Computed values

A sheet of ZrSe2 was studied in PBE, where its electron affinity equals 5.12 eV. Within PBE+SOC, a sheet of MoSSe (-2% biaxial strain in its plane) (remark: doubtful) is found to have an electron affinity of 3.54 eV. A freestanding sheet of YNbN₂Br₂ was studied in HSE06 (remark: doubtful), where its electron affinity equals 5.63 eV. Within HSE03, a freestanding sheet of SnZrS₂Se₂ is found to have an electron affinity of 6.13 eV. Within HSE06, a sheet of TiSnS4 is found to have an electron affinity of 6.12 eV. Within LDA, a freestanding sheet of Sb₄S₃SeTe₂ (ΔL/L_0 = +2.4% along the in-plane direction orthogonal to a shortest lattice vector, other dimensions clamped) (remark: doubtful) is found to have an electron affinity of 4.95 eV. Within r2SCAN+rVV10, a sheet of WMoSe4 (on the lattice of WMoS4) is found to have an electron affinity of 3.80 eV. Within LDA, a freestanding sheet of Bi₂Se₂Te (in-plane ε_xx = ε_yy = -1.6%) is found to have an electron affinity of 4.79 eV. A freestanding sheet of GaTe (in-plane ε_xx = ε_yy = +2%) was studied in LDA, where its electron affinity equals 4.21 eV. A sheet of WMoO6 was studied in r2SCAN (remark: doubtful), where its electron affinity equals 8.04 eV. Within AM05, a freestanding sheet of W₂S₃Se (remark: doubtful) is found to have an electron affinity of 3.59 eV. A freestanding sheet of SnSSe (in-plane ε_xx = ε_yy = -1.2%) was studied in PBE+D3(BJ) (remark: doubtful), where its electron affinity equals 4.98 eV.